1. SiO2(101) (α-cristobalite, 4.9 single silanols/nm²), band of the Si-O stretch of OH bonded to Si (mixed with the bend of OH bonded to Si; motion of the slab's own bonds; the higher in wavenumber of 2 such; 2 modes per cell) at the reacting site after the step O-H* + SiMe3(OMe) → O-SiMe2(OMe)* + CH4, lateral cell size 1.6 nm²: r²SCAN+rVV10 (remark: such values missed their lab check in r2SCAN+rVV10; the product may have lower forms) position of the band's lowest-lying mode in the harmonic approximation 973 cm^-1, maximum harmonic wavenumber among the band's modes 1002 cm^-1, harmonic wavenumber for polarization perpendicular to the surface 973 cm^-1, harmonic IR band position for light polarized parallel to the surface 983 cm^-1
2. β-Si3N4(0001) with 6.0 NH2 and 6.0 NH per nm², band of the N-C stretch of CH3 bonded to N (mixed with the C-C stretch of CH3 bonded to C; the 3rd highest in wavenumber of 3 such; 2 modes per cell) at the reacting site after the step N-H* + Hf(NEtMe)4 → N-Hf(NEtMe)3* + HNEtMe, 1.5 nm² cell: r²SCAN+rVV10 (remark: such values missed their lab check in r2SCAN+rVV10; the product may have lower forms) position of the band's lowest-lying mode in the harmonic approximation 995 cm^-1, maximum harmonic wavenumber among the band's modes 1006 cm^-1